Computed values

D022 VAl3 (space group I4/mmm), Zn substituting for V, 1 in 9
functional: PBEsol
energy of substitution: 2.04 eV

CaPdCd (space group No. 62), (001)-oriented surface, 8.4 Å thick layer
functional: r2SCAN
mean NN distance: 2.806 angstrom
film thickness t from the outermost nuclear positions: 7.045 angstrom
minimum distance between any two atoms: 2.722 angstrom

SrIrGe3 (space group No. 107), (100)-oriented surface, 13.3 Å thick layer
functional: SG4
density of electronic states g(E) within roughly 0.2 eV on either side of the Fermi level: 0.450 states/eV per atom

CoNiCuAl (space group No. 216), (110)-oriented surface, 4.0 Å thick layer
functional: r2SCAN
density of electronic states g(E) within roughly 0.2 eV on either side of the Fermi level: 0.592 states/eV per atom
spin polarization near EF: -15.11 %
max. atomic spin moment ms: 1.645 Bohr magnetons

HfZrVSe6 (space group R3)
functional: PBEsol
remark: doubtful: it includes the strain energy of another functional's geometry
formation energy per atom: -1.07 eV per atom

ordered Mg0.2Cd0.8S (space group No. 119)
functional: PBEsol
C13: 53.92 GPa
C33: 71.85 GPa
C44: 26.35 GPa
Hill-averaged Poisson ratio: 0.367
aggregate compressional wave velocity VP: 4.399 km s⁻¹
speed of sound (shear waves, polycrystal): 2.016 km s⁻¹

ScRhGe (space group No. 62), (010)-oriented surface, 6.2 Å thick layer
functional: PBEsol
E_vac − EF: 4.23 eV

Ru2Co (space group No. 164)
functional: PBEsol
formation energy per atom: 0.18 eV per atom